DFT results

crystal, space group, functional, result, measured
Ca₅Ir₉B₂Sb₂, P6̄m2, PBE, density 11.59 g/cm³; energy relative to competing phases 13 meV per atom; cohesive energy per atom 5.74 eV atom⁻¹; electronic DOS g(E_F) 0.43 per eV per atom, -
URh₃Be₂, P6/mmm, PBE, density 11.10 g/cm³; energy relative to competing phases 38 meV per atom; cohesive energy per atom 5.67 eV atom⁻¹; electronic DOS g(E_F) 1.10 per eV per atom, -
LiCrO₂, Fd3̄m, r²SCAN, density 4.37 g/cm³; cohesive energy per atom 5.11 eV atom⁻¹, -
Cs₂Cd₅S₆, Pm, r²SCAN, density 4.51 g/cm³; energy relative to competing phases 114 meV per atom; cohesive energy per atom 2.74 eV atom⁻¹, -
CaMnO3, I4/mcm, r²SCAN, density 4.64 g/cm³; energy relative to competing phases 18 meV per atom; cohesive energy per atom 5.37 eV atom⁻¹, -
cubic K2SeBr6, Fm-3m, PBE, density 3.45 g/cm³; energy relative to competing phases 8 meV per atom; cohesive energy per atom 2.30 eV atom⁻¹, -
OsSbTe, P21/c, r²SCAN, density 10.76 g/cm³; cohesive energy per atom 4.45 eV atom⁻¹, "density 10.96 g/cm³ (arsenopyrite type, 298 K, X-ray density)"
V₂B₂N, R3̄m, PBE, density 5.53 g/cm³; energy relative to competing phases 207 meV per atom; cohesive energy per atom 6.50 eV atom⁻¹; electronic DOS g(E_F) 0.63 per eV per atom, -
KNi₂VSe₄, Pma2, r²SCAN, density 4.19 g/cm³; energy relative to competing phases 11 meV per atom; cohesive energy per atom 3.90 eV atom⁻¹; electronic DOS g(E_F) 0.40 per eV per atom, -
Rb₂Ac₂ZnTe₅, Cmcm, r²SCAN+rVV10, density 5.41 g/cm³; energy relative to competing phases 33 meV per atom; cohesive energy per atom 3.84 eV atom⁻¹, -
Sc2B3C, Pmm2, r²SCAN+rVV10, density 3.95 g/cm³; cohesive energy per atom 6.68 eV atom⁻¹; electronic DOS g(E_F) 0.217 per eV per atom, -
MoP₂O₈, C2, r²SCAN+U, density 3.42 g/cm³; energy relative to competing phases 11 meV per atom, -
ZrBr₂Cl, C2/m, optB86b-vdW, density 4.19 g/cm³, -
ordered ThSe₀.₅S₁.₅, Pmc2₁, r²SCAN, density 7.60 g/cm³; energy relative to competing phases 7 meV per atom; cohesive energy per atom 6.12 eV atom⁻¹, -
RbOsCl₆, C2/c, r²SCAN+rVV10, density 3.94 g/cm³; energy relative to competing phases -53 meV per atom; cohesive energy per atom 3.33 eV atom⁻¹, -
UO2Br2, Pnma, r²SCAN, density 6.05 g/cm³; energy relative to competing phases -13 meV per atom; cohesive energy per atom 5.14 eV atom⁻¹, -
Os₄Be₂Si₃, Cmmm, r²SCAN, density 13.48 g/cm³; energy relative to competing phases 58 meV per atom; cohesive energy per atom 6.38 eV atom⁻¹; electronic DOS g(E_F) 0.35 per eV per atom, -
Cr₃GaC, Pm3̄m, r²SCAN, density 6.39 g/cm³; energy relative to competing phases 81 meV per atom; cohesive energy per atom 4.19 eV atom⁻¹; electronic DOS g(E_F) 0.41 per eV per atom, -
EuIF, P4/nmm, r²SCAN, density 6.06 g/cm³; energy relative to competing phases -60 meV per atom; cohesive energy per atom 4.48 eV atom⁻¹, -
Na₂LaZn₂P₃, I4/mmm, r²SCAN+rVV10, density 4.06 g/cm³; energy relative to competing phases 96 meV per atom; cohesive energy per atom 3.32 eV atom⁻¹, -
CuFeF₄, Pc, r²SCAN+U, density 4.62 g/cm³; energy relative to competing phases 50 meV per atom, -
Sr3V2O8, R-3m, PBE, density 4.34 g/cm³; energy relative to competing phases -78 meV per atom; cohesive energy per atom 6.00 eV atom⁻¹, -
Hf₃CoN, Cmcm, r²SCAN+rVV10, density 13.18 g/cm³; energy relative to competing phases -23 meV per atom; cohesive energy per atom 7.01 eV atom⁻¹; electronic DOS g(E_F) 0.36 per eV per atom, -
CaLaW₄Si₄C₂, P4/mmm, r²SCAN, density 9.01 g/cm³; energy relative to competing phases 45 meV per atom; cohesive energy per atom 6.32 eV atom⁻¹; electronic DOS g(E_F) 0.42 per eV per atom, -